{"compound": "α-titanium", "system": "at 5 GPa", "method": "GGA-PBEsol", "relative volume change [%]": -3.846}
{"compound": "wurtzite zinc telluride", "system": "at 3 GPa", "method": "GGA-PBEsol", "relative volume change [%]": -5.156}
{"compound": "sellaite (magnesium difluoride)", "system": "at 6 GPa", "method": "GGA-PBEsol", "relative volume change [%]": -5.133}
{"compound": "alpha-gallia", "space_group": "R3̄c", "system": "at 3 GPa", "method": "GGA-PBEsol", "relative volume change [%]": -1.323}
{"compound": "tetragonal PdO", "space_group": "P42/mmc", "system": "at 15 GPa", "method": "GGA-PBEsol", "relative volume change [%]": -7.071}
{"compound": "rutile stannic oxide", "system": "at 1.5 GPa", "method": "GGA-PBEsol", "relative volume change [%]": -0.780}
{"compound": "Ba₂N (dibarium nitride)", "space_group": "R3̄m", "system": "at 0.5 GPa", "method": "r2SCAN meta-GGA", "relative volume change [%]": -2.363}
{"compound": "hcp cadmium metal", "space_group": "P6₃/mmc", "system": "at 3 GPa", "method": "GGA-PBEsol", "relative volume change [%]": -4.200}
{"compound": "hcp rhenium", "system": "at 2 GPa", "method": "GGA-PBEsol", "relative volume change [%]": -0.490}
{"compound": "alpha-scandium", "system": "at 2 GPa", "method": "GGA-PBEsol", "relative volume change [%]": -3.248}
{"compound": "cristobalite-type boron arsenate", "system": "at 10 GPa", "method": "GGA-PBEsol", "relative volume change [%]": -14.27}
{"compound": "hexagonal close-packed magnesium metal", "system": "at 1 GPa", "method": "GGA-PBEsol", "relative volume change [%]": -2.480}
{"compound": "nickeline (nickel monoarsenide)", "system": "at 8 GPa", "method": "GGA-PBEsol", "relative volume change [%]": -4.515}
{"compound": "ε-zirconium(II) hydride", "space_group": "I4/mmm", "system": "at 5 GPa", "method": "GGA-PBEsol", "relative volume change [%]": -3.345}
{"compound": "rutile-type iridium dioxide", "system": "at 12 GPa", "method": "GGA-PBEsol", "relative volume change [%]": -3.690}
{"compound": "α-magnesium dihydride", "system": "at 2.5 GPa", "method": "GGA-PBEsol", "relative volume change [%]": -4.474}